Calculated properties

| crystal | system | theory | remark | result |
|---|---|---|---|---|
| bare W(110) surface | reaction AlEt3 → C6H14Al* + H* (by C-H scission; AlEt3 = triethylaluminium) at a full inhibitor layer of butanethiol (bound by BuSH → C4H9S* + ½ H2; 6.1 per nm²), supercell area 1.48 nm², p_gas = 10 Pa | transition-state theory on r2SCAN+rVV10 | not checked against measurements; from a constrained structure, not a true saddle; with estimated vibrations | Arrhenius activation energy at 250 °C, relative to the adsorbed state 3.52 eV; log10 of the first-order pre-exponential factor for reaction of the adsorbed species in s⁻¹ at 250 °C 10.1; log10 of the rate constant from the adsorbed state in s⁻¹ at 250 °C -23.8; log10 γ (γ = reaction probability per collision) at 250 °C -37.4 |
| OH-terminated amorphous HfO₂ (6.7 OH nm⁻²) | reaction HfCl4 → HfCl3* + Cl* at a full inhibitor layer of butanoic acid (bound by nPrCOOH + OH* → C4H7O2* + H2O; 5.0 per nm²), slab cell with a surface area of 1.19 nm² | ωB97M-V//r2SCAN+rVV10 | not checked against measurements; in the adsorbed product the ligand only bridges to the surface; one patch of a glass that a learned potential made; other bonds change too; the inhibitors move aside, over an unknown barrier | reaction energy from the separated reactants to the adsorbed products -1.24 eV |
| bare TiN(100) surface | reaction Mo(cht)(CO)3 → C10H7MoO3* + H* (by C-H scission, on the surface's metal atoms; Mo(cht)(CO)3 = tricarbonyl(cycloheptatriene)molybdenum) at a full inhibitor layer of ethanol (bound by EtOH → C2H5O* + ½ H2; 6.7 per nm²), less one molecule per cell,, slab cell with a surface area of 1.78 nm² | optB88-vdW//r2SCAN+rVV10 | not checked against measurements | apparent activation energy relative to the separated reactants 1.70 eV; activation barrier from the adsorbed state 2.52 eV; transition-state destabilization by the inhibitor (positive if raised), inhibited minus uninhibited surface at their respective best sites 2.15 eV |